Calculated properties

Q: What does HSEsol give for KLiO [Cmce]?
A: The calculated band gap is 3.93 eV.

Task: estimate the PBEsol+DMFT result for MgScHfFe (110) [No. 99] (film thickness 4.3 Å).
Answer: largest lasting moment of a d shell in the paramagnet 0.214 μB, largest instantaneous moment of a d shell 1.740 μB and mass enhancement of the quasiparticles 1.123

Task: estimate the mBEEF result for a (10-11) film of CoPt4 (about 7 Å thick ({733} on the underlying cubic axes)).
Answer: calculated band gap 0.00 eV

Q: What does vdW-DF-cx give for a neutral Zr vacancy (site 2 of 3) in ZrTaC2 [P3m1] (36-atom cell)?
A: The density of states within about 0.4 eV of the Fermi level is 0.286 states/eV per atom.

Q: What does HISS give for Mg₂Cd₃STe₄ (112̄0) [No. 160] (film thickness 8.9 Å)?
A: The calculated band gap is 2.90 eV.

Task: estimate the MACE-MPA-0 (machine-learned potential) result for ZrSn3O8 [I-42m].
Answer: volume 11.9 Å³/atom

Q: What does mTASK give for a free-standing 2D crystal of Mo₂SSe₂Te [No. 8] (N = 3 layers) (remark: doubtful)?
A: The electron affinity is 3.11 eV.

Task: estimate the HSE12s result for Cd substituting for Tl in DyTl₃ [No. 221] (sublattice concentration 1/24) (remark: doubtful: the cells may be in different spin or electronic states, so their differences needn't come from the stated change).
Answer: density of states within about 0.4 eV of the Fermi level 0.290 states/eV per atom, spin polarisation near the Fermi level 1.91 %, net spin moment of the cell 41.03 μB and largest spin moment on one atom 5.115 μB

Q: What does PBEsol give for Ti₇Nb₃ [No. 12]?
A: The formation energy is 0.05 eV/atom.

Q: What does r2SCAN+SOC give for AuAg₂In [No. 139] (remark: doubtful: it includes the strain energy of another functional's geometry)?
A: The formation energy is -0.12 eV/atom.

Q: What does PBEsol give for a (112̄0) surface slab of BaMgAu₂ (approximately 14 Å thick, indexed in the ordered unit cell, with Pd on the outermost Au sites)?
A: The work function is 3.14 eV.

Task: estimate the PET-OMat-S (machine-learned potential) result for Li substituting for Ag in Ca₄MgAg [No. 123] (sublattice concentration 1/4).
Answer: substitution energy 0.69 eV